First-principles data

| compound | theory | remark | result |
|---|---|---|---|
| amorphous Nb63Al37 oxide | r2SCAN+rVV10 | a learned potential made the glass | density 4.109 g/cm³; Young's modulus 93.533 GPa; ⟨CN_cation⟩ 5.193; average distance between bonded atoms 1.910 Å; ΔE_f -2.952 eV per atom |
| glassy Hf0.53Al0.47Ox | r2SCAN+rVV10 | a learned potential made the glass | density 7.025 g/cm³; Young's modulus 153.227 GPa; ⟨CN_cation⟩ 5.593; average distance between bonded atoms 1.990 Å; ΔE_f -3.504 eV per atom |
| glassy La0.53Al0.31Ti0.16Ox | r2SCAN+rVV10 | a learned potential made the glass | density 5.11 g/cm³ |
| amorphous Ga25As24Ge20Se31 | r2SCAN+rVV10 | a learned potential made the glass | density 4.967 g/cm³; Young's modulus 49.136 GPa; CN_avg 3.377; average distance between bonded atoms 2.472 Å; ΔE_f -0.236 eV per atom |